crystal, space group, theory, formation energy [eV per atom]
Zn2Cd6S3Se5, Cm, DFT (PBE), -0.6
HfZrVTe6, No. 8, PBE+D3(BJ), -0.6